Calculated properties

At the rev-vdW-DF2 level, SnI2Cl6 (Cm) shows a ρ_calc of 2.97 g/cc and a signed distance to the hull of all other phases (positive above) of 44 meV/atom.
According to r2SCAN, KNbB2O6 (Cc) has a clamped-ion dielectric permittivity ε(∞) of 3.16, a frequency of the lowest-lying optic mode at the zone centre of 62 cm⁻¹, a top of the phonon spectrum at Γ with the LO–TO correction applied of 1507 cm⁻¹, a total hyperbolic bandwidth of 725 cm⁻¹ and a lowest polar phonon frequency of 62 cm⁻¹.
According to PET-OMAD, quasi-harmonic to first order, on a structure that the potential relaxed and DFT didn't, palladium hydride (Pd5H4) (I4/m) has a thermal expansion coefficient along the c axis at room temperature from a machine-learned potential of 11.8 10⁻⁶/K.
According to r2SCAN, K2Hf(BO3)2 (P-3m1) has an E_f of -2.8 eV atom⁻¹.
According to Boltzmann equation in PET-MAD, on a structure that the potential relaxed and DFT didn't, lanthanum scandium selenide (LaScSe3) (Pnma) (temperature: 300) has a κ_C/(κ_P + κ_C) at room temperature (phonon BTE, ML potential) of 9 %, a 4ph share of the total scattering rate of heat-carrying phonons at room temperature (phonon BTE with an ML potential) of 9 % and a Λ_50 at room temperature (phonon BTE, MLIP) of 18.4 nm.
According to PBEsol, Li2CaAl (Fm-3m) has an Allen–Dynes logarithmic average frequency of 17.7 meV, a defect-free London length λ_L of 61 nm, a coherence length ξ of the defect-free superconductor of 206 nm, a superconducting gap variation over the Fermi surface of 29 % and a product λ⟨ω²⟩ of EPC constant and mean square phonon frequency of 344 meV².
At the r2SCAN level, protactinium palladium germanide (Pa2Pd3Ge4) (P-1) shows an E_f of -0.6 eV atom⁻¹.
According to G0W0 with spin-orbit coupling, magnesium aluminum selenide (MgAl2Se4) (R-3m) has a computed band gap of 2.8 eV.
According to r2SCAN, of the electrons alone, at long wavelengths, stannite Cu2ZnSiTe4 has a Δn of 0.141 and an optical refractive index of 3.340.
At the r2SCAN level, CaHgPb2 intermetallic (P4/mmm) shows a ρ_calc of 9.81 g/cc, a signed distance to the hull of all other phases (positive above) of 40 meV/atom, an atomisation energy per atom of 2.42 eV atom⁻¹ and an electronic DOS g(E_F) of 0.39 per eV per atom.
According to r2SCAN+rVV10, XeIBr (P21/c) has a Debye sound velocity of 0.98 km s⁻¹, a maximum sound velocity over all directions of 2.35 km s⁻¹, a lowest elastic wave velocity along any direction of 0.59 km s⁻¹, a Z_ac (polycrystalline) of 6.9 MRayl and a Cahill's glass limit of the phonon thermal conductivity at room temperature of 0.15 W/mK.
According to at 0 K, r2SCAN, AgGaGeS4 (I-4) has a largest clamped electro-optic coefficient of 4.59 pm/V, a maximum n³r (clamped) of 63.3 pm/V and a clamped n³r/ε in the optimal direction (ε parallel to the applied field) of 7.46 pm/V.